Calculated properties

1. C₂TlZr₄ (space group Cmcm, #63): r2SCAN absolute ratio of negative- to positive-Grüneisen mode contributions to thermal expansion at room temperature, calculated with r²SCAN 0.00 %, direction-averaged CLTE at room temperature (full QHA with r2SCAN) 7.3 10⁻⁶/K
2. AgGdTe₂ (space group P4̄2₁m, #113): HSE06 calculated direct gap Eg^dir 1.55 eV, calculated band gap with SOC 1.54 eV
3. Be₂MgSe₃ (space group Cmc2₁, #36), temperature: 900, bands: hse06, carriers: electrons, doping: 19: strained cells' levels (r2SCAN, without spin-orbit coupling) deformation potential constant E1 for electrons 1.7 eV
4. Cd₄CsP₃ (space group P4/mmm, #123): r2SCAN+rVV10 net magnetization 0.0 Bohr magnetons per atom
5. Ga₂GeSe (101) (space group I4̄2d, #122): r2SCAN (remark: may be polar) surface formation energy 0.8 J/m2
6. Ti8Al4CN3 (space group P-3m1): r2SCAN+rVV10, from the optical spectrum free-carrier plasma frequency ωp 3.23 eV
7. Au₂MgO₄ (space group I4₁/amd, #141): HSE06 lattice thermal conductivity along the most conductive direction at room temperature from the Boltzmann transport equation with HSE06 44.03 W/mK
8. Ba₂La₂O₅ (110) (space group Cmce, #64): r2SCAN (remark: perhaps lowered by a distortion) surface formation energy 0.8 J/m2
9. Ag₆F₁₂In (space group R3̄, #148): Meep, on r2SCAN with the gap of HSE06 extinction ratio of the wire grid at 193 nm 4.6 dB, transmission of the wire grid at 193 nm 64 %
10. BSe₄Y₅ (110) (space group I4/m, #87): r2SCAN surface formation energy 0.8 J/m2
11. Bi₃In₅ (space group I4/mcm, #140): r2SCAN density ρ 8.63 g/cm^3, energy relative to competing phases 100 meV/atom, E_coh per atom 2.32 eV atom⁻¹, electronic density of states at the Fermi level N(EF) 0.49 per eV per atom
12. Ti2SnSi3 (space group Pmmn): r2SCAN density ρ 5.13 g/cm^3, energy relative to competing phases 218 meV/atom, E_coh per atom 4.76 eV atom⁻¹, electronic density of states at the Fermi level N(EF) 0.26 per eV per atom